Formula & Symmetry & Case & Method & Remark & Result \\
\hline
Al$_2$O$_3$ (alumina) & - & PKA on the O sublattice, corundum structure, PKA coordinated by 4 Al, 190-atom supercell, T = 0 K, recoil direction about 3° from [$\bar{1}$010] and 48° from the direction to a bonded neighbor, impact parameter 0.1 Å with the O atom 2.5 Å ahead, single trajectory at a PKA energy of 22.6 eV & HSE06 on r2SCAN geometries & not checked against measurements & excess energy of the relaxed damaged cell over the undamaged cell 11.04 eV \\
SiC (silicon carbide) & F$\bar{4}$3m, no. 216 & PKA on the C sublattice, struck atom bonded to 4 Si, 18.8 eV transferred, single event, 184 atoms per cell, 0 K, initial momentum ~3° off [100] and 52° off the direction to a bonded atom, C lying 4.3 Å downrange at a lateral offset of 0.2 Å & HSE06 on r2SCAN geometries & not checked against measurements & excess energy of the relaxed damaged cell over the undamaged cell 11.52 eV \\
Si$_3$N$_4$ (silicon nitride) & - & PKA on the N sublattice, β-phase Si$_3$N$_4$, 24.8 eV primary knock-on atom from a site off the C$_3$ axes, 3-fold coordinated by Si, 182-atom simulation cell at 0 K, launched roughly 3° off [11$\bar{2}$0], 60° from head-on with a bonded neighbour, aimed to miss the N atom 2.5 Å ahead by 1.4 Å, one run & RPBE on r2SCAN geometries & not checked against measurements & excess energy of the relaxed damaged cell over the undamaged cell 9.51 eV \\
HfO$_2$ (hafnium oxide) & - & PKA on the O sublattice, monoclinic baddeleyite structure, axes a < b < c, β = 99°, bonded to 3 Hf, 192-atom cell at 0 K, kicked about 3° off the line of one of its bonds, away from that neighbour, 33° from pointing at a bonded neighbour, 112° from the c axis, on a line that passes 1.0 Å from the O atom 2.3 Å ahead, one trajectory after a recoil of 29.7 eV & PBEsol on r2SCAN geometries & not checked against measurements & excess energy of the relaxed damaged cell over the undamaged cell 4.64 eV \\
C & Fd-3m & recoiling C atom, bonded to 4 C, 184-atom cell at 0 K, kicked about 3° off [111], 3° from pointing at a bonded neighbour, on a line that passes 0.1 Å from the C atom 1.5 Å ahead & r2SCAN molecular dynamics & not checked against measurements; run without spin, though a magnetic state lies lower & stored energy E$_{stored}$ of the relaxed displacement damage from a primary knock-on atom of 35.7 eV 16.63 eV \\
SiO$_2$ (silica) & - & PKA on the Si sublattice, α-quartz structure, bonded to 4 O, 180-atom cell at 0 K, kicked about 3° off the line of one of its bonds, away from that neighbour, 66° from pointing at a bonded neighbour, 68° from the c axis, on a line that passes 1.4 Å from the Si atom 4.7 Å ahead, one trajectory after a recoil of 39.1 eV & r²SCAN & not checked against measurements & excess energy of the relaxed damaged cell over the undamaged cell 7.46 eV \\
MgO (magnesium oxide) & Fm$\bar{3}$m, no. 225 & PKA on the Mg sublattice, PKA bonded to 6 O, 184-atom supercell, T = 0 K, recoil about 3° off [211] and 37° from the direction to a bonded neighbor, impact parameter 1.1 Å with the O atom 3.5 Å ahead & r2SCAN molecular dynamics & not checked against measurements & stored energy E$_{stored}$ of the relaxed displacement damage from a primary knock-on atom of 56.3 eV 10.05 eV; stored energy E$_{stored}$ of the relaxed displacement damage from a primary knock-on atom of 61.6 eV 18.71 eV \\
MoS2 & - & recoiling S atom, 2H polytype, bonded to 3 Mo, 150-atom cell at 0 K, at r2SCAN+rVV10's lattice, kicked about 3° off [000-1], 128° from pointing at a bonded neighbour, on a line that passes 0.2 Å from the Mo atom 4.7 Å ahead, one trajectory after a recoil of 8.29 eV & PBEsol on r2SCAN geometries & not checked against measurements & excess energy of the relaxed damaged cell over the undamaged cell 5.63 eV \\
GaAs (gallium arsenide) & F$\bar{4}$3m, no. 216 & PKA on the As sublattice, 144-atom simulation box at 0 K, one trajectory at recoil energy 14.3 eV, 4 bonded Ga neighbours, knock-on along [1 0.08 0.09] at 55° to the direction towards one of them, Ga atom 4.5 Å forward along the recoil axis and 1.5 Å off it & RPBE on r2SCAN geometries & not checked against measurements & excess energy of the relaxed damaged cell over the undamaged cell 6.12 eV \\
SiGe & F$\bar{4}$3m, no. 216 & PKA on the Ge sublattice, E$_{recoil}$ = 24.8 eV, single run, T = 0 K, N = 144 atoms, CN = 4 (Si), PKA direction [0.75 0.4 1], 54° off the PKA→Si bond vector, impact parameter b = 1.3 Å to Ge 3.7 Å ahead & r²SCAN & not checked against measurements; may depend on the cell's size, as an interstitial ended nearer an image of its vacancy & excess energy of the relaxed damaged cell over the undamaged cell 6.66 eV \\
Ge & Fd-3m & recoiling Ge atom, bonded to 4 Ge, 144-atom cell at 0 K, kicked along [-0.04 -0.73 1], 35° from pointing at a bonded neighbour, on a line that passes 0.6 Å from the Ge atom 4.0 Å ahead, one trajectory after a recoil of 51.4 eV & r²SCAN & not checked against measurements & excess energy of the relaxed damaged cell over the undamaged cell 6.24 eV \\
AlN (aluminum nitride) & P6$_3$mc, no. 186 & PKA on the Al sublattice, wurtzite, PKA bonded to 4 N, 192-atom supercell at 0 K, recoil direction [-0.51 0.89 -0.38 -1], 42° from the direction to a bonded neighbor, impact parameter 0.5 Å with the N atom 4.3 Å ahead, single trajectory at a PKA energy of 51.4 eV & HSE06 on r2SCAN geometries & not checked against measurements & excess energy of the relaxed damaged cell over the undamaged cell 11.54 eV \\
Si2N2O & - & recoiling O atom, sinoite structure, axes c < b < a, bonded to 2 Si, 200-atom cell at 0 K, kicked along [0.31 -1 -0.4], 80° from pointing at a bonded neighbour, on a line that passes 0.8 Å from the N atom 4.1 Å ahead, one trajectory after a recoil of 13.1 eV & HSE06 on r2SCAN geometries & not checked against measurements & excess energy of the relaxed damaged cell over the undamaged cell 7.32 eV \\